DFT results

Calculations on La2YLuO6 (space group P3m1) with DFT-PBE yield a cell volume per atom of 15.1 Å³/atom.
With PET-MAD-S 1.6 (machine-learned potential), we obtain for Zr3Si3N8 (space group Imm2) a cell volume per atom of 11.7 Å³/atom.
With DFT-PBEsol, we obtain for nickel disilicide (NiSi2) (space group Fm-3m) (P = 16 GPa) an electronic DOS in a window of about ±0.2 eV centered on the Fermi energy of 0.282 states/eV per atom and an average v_F of 6.151 10⁵ m/s.
With DFT-PBE, we obtain for NbMo (space group Pm-3m) a bulk modulus K of 217 GPa.